We ran r2SCAN meta-GGA on AlAu₂Cu₄ in Cmmm and found that its elastic constant (C11) is 191 GPa, its elastic constant (C12) is 119 GPa, its elastic constant (C13) is 129 GPa, its elastic constant (C22) is 223 GPa, its elastic constant (C23) is 111 GPa and its elastic constant (C33) is 140 GPa.
We ran r2SCAN+rVV10 on ordered Mg₀.₂₅Cd₀.₇₅Br₂ in R3̄m and found that its hole mass (in the ab plane) is 3.5 m_e and its hole mass (along c) is 1.8 m_e.